First-principles data

Formula  Space group  Functional  Lowest phonon among the waves that double the cell (negative if imaginary) by r2SCAN [cm⁻¹]  Highest phonon at Γ without the LO shift by r2SCAN [cm⁻¹]  Lowest optical phonon at Γ (negative if imaginary) by r2SCAN [cm⁻¹]  Mean phonon frequency by r2SCAN [cm⁻¹]  Zero-point energy by r2SCAN [meV per atom]  Ratio of the lowest phonon gap's upper edge to its lower (1 if there is no gap) by r2SCAN
Mg6Be24Se25S5  Pm, #6  r²SCAN+rVV10, harmonic  9  625  19  306  57.0  1
HgCd2Te2Se  Cmc21  r²SCAN+rVV10, harmonic  19  185  20  101  18.9  1.15
ordered Mg0.25Hg0.5Cd0.25Se  I-42m, #121  r²SCAN+rVV10, harmonic  8  281  20  130  24.1  1.18
ScHf3Zr2CuTe2  Pnma, #62  r²SCAN+rVV10, harmonic  29  241  47  137  25.4  1.09